formula  symmetry  system  functional  result
intermetallic Ru₂AgCu₃  Amm2  -  AM05  density of states N(E) averaged over approximately E_F ± 0.2 eV 1.139 states/eV per atom
FeV₂Si₂ (iron vanadium silicide)  P4/mbm  -  PBEsol  density of states N(E) averaged over approximately E_F ± 0.2 eV 0.710 states/eV per atom; spin polarisation in the vicinity of the Fermi level -22.41 %; maximum spin magnetic moment on a single atom 1.196 μB
intermetallic BaSr₄Sc  Amm2  -  BEEF-vdW  density of states N(E) averaged over approximately E_F ± 0.2 eV 2.165 states/eV per atom
Pt₄Al₅Ge (platinum aluminum germanide)  Cmmm  -  WC  density of states N(E) averaged over approximately E_F ± 0.2 eV 0.308 states/eV per atom
Cu₃BiS₄ (copper bismuth sulfide)  P-43m  -  rev-vdW-DF2  density of states N(E) averaged over approximately E_F ± 0.2 eV 0.617 states/eV per atom
Sc₄BiSe₃ (scandium bismuth selenide)  Pmmm  +1.2% uniaxial strain along [010]  PBEsol  density of states N(E) averaged over approximately E_F ± 0.2 eV 0.550 states/eV per atom; elastic strain energy 1.565 meV/atom; uniaxial stress (+ tensile, − compressive) 2.071 GPa
La4Ru4AlGa  C2  +2.4% biaxial strain in the (100) plane  TASK  density of states N(E) averaged over approximately E_F ± 0.2 eV 0.368 states/eV per atom
intermetallic MgPd₅Cd₂  I4/mmm  -  LDA  density of states N(E) averaged over approximately E_F ± 0.2 eV 0.211 states/eV per atom
Cr3Au  Pm-3n  on the lattice of V3Au  AM05  density of states N(E) averaged over approximately E_F ± 0.2 eV 1.302 states/eV per atom; maximum spin magnetic moment on a single atom 0.000 μB
AlB2-type YSi₂  -  -  HSE06  density of states N(E) averaged over approximately E_F ± 0.2 eV 0.551 states/eV per atom; Fermi-surface average of v_F 7.437 10⁵ m/s
Ti₂NbS₃Te₃  P3m1  on the lattice of Hf2NbS3Te3  HSE06+D3(BJ)  density of states N(E) averaged over approximately E_F ± 0.2 eV 0.338 states/eV per atom
VCuAl  P4/nmm  -1.5% biaxial strain in the (100) plane  rSCAN  density of states N(E) averaged over approximately E_F ± 0.2 eV 0.511 states/eV per atom
intermetallic WRu₅Al₄  P4/mmm  at 5 GPa  LAK  density of states N(E) averaged over approximately E_F ± 0.2 eV 0.662 states/eV per atom
intermetallic NiRu₆Al  P4/mmm  on the lattice of NiCu6Al  r2SCAN  density of states N(E) averaged over approximately E_F ± 0.2 eV 1.047 states/eV per atom; G_H 159.4 GPa; polycrystalline Young's modulus (Hill) 433.1 GPa; elastic stiffness constant C11 633.1 GPa; elastic stiffness constant C12 393.2 GPa; elastic stiffness constant C13 479.1 GPa
CoGa₂S₄ (cobalt gallium sulfide)  P-3m1  -  HSE06  density of states N(E) averaged over approximately E_F ± 0.2 eV 0.128 states/eV per atom; spin polarisation in the vicinity of the Fermi level 100 %; maximum spin magnetic moment on a single atom 1.269 μB
Hf3VCo4  P4/mmm  -  LDA  density of states N(E) averaged over approximately E_F ± 0.2 eV 1.261 states/eV per atom; maximum spin magnetic moment on a single atom 0.000 μB
Ti2SnSe6  P-31m  +3.6% shear strain between [11-20] and [1-100]  HLE17  density of states N(E) averaged over approximately E_F ± 0.2 eV 0.237 states/eV per atom
C15 ScAl₂  -  on the lattice of UAl2  PBEsol+SOC  density of states N(E) averaged over approximately E_F ± 0.2 eV 0.641 states/eV per atom
ScPt₅Sb (scandium platinum antimonide)  P4/mmm  at 1.5 GPa  HSE06  density of states N(E) averaged over approximately E_F ± 0.2 eV 0.087 states/eV per atom
TiSnTaS₆ (titanium tin tantalum sulfide)  P3m1  +1% uniaxial strain along [11-20], other dimensions held  optB88-vdW  density of states N(E) averaged over approximately E_F ± 0.2 eV 0.317 states/eV per atom; elastic strain energy 1.013 meV/atom; uniaxial stress (+ tensile, − compressive) 1.407 GPa
B2 CuZr  -  +4.5% uniaxial strain along [111]  r2SCAN  density of states N(E) averaged over approximately E_F ± 0.2 eV 1.425 states/eV per atom; Fermi-surface average of v_F 2.821 10⁵ m/s; elastic strain energy 9.908 meV/atom; uniaxial stress (+ tensile, − compressive) 3.996 GPa
Ta5Au  C2/m  -  PBEsol  density of states N(E) averaged over approximately E_F ± 0.2 eV 0.791 states/eV per atom
intermetallic Ni₃Au₂AgSn₂  Amm2  -  r2SCAN  density of states N(E) averaged over approximately E_F ± 0.2 eV 0.575 states/eV per atom
BaAg₂MnS₄ (barium silver manganese sulfide)  I222  +1.5% shear strain between [001] and [100]  r2SCAN  density of states N(E) averaged over approximately E_F ± 0.2 eV 0.352 states/eV per atom; spin polarisation in the vicinity of the Fermi level 77.90 %; maximum spin magnetic moment on a single atom 3.268 μB